adsorbed ClF3 on the hydroxylated (001) surface of monoclinic HfO2, with 7.6 bridging OH groups per nm², 0.95 intact molecules per nm² by r²SCAN+rVV10 (remark: partly dissociated, with a bond stretched by over 18%; at best metastable, as a reacted form is lower in r2SCAN+rVV10) → distortion energy of the surface on adsorption 0.88 eV, ΔE_def of the adsorbate 1.04 eV, interaction energy between the distorted adsorbate and distorted surface -3.15 eV, nonlocal dispersion contribution to the adsorption energy -0.23 eV, ΔZPE of adsorption 0.03 eV, highest harmonic ν̃ of the adsorbate 664 cm^-1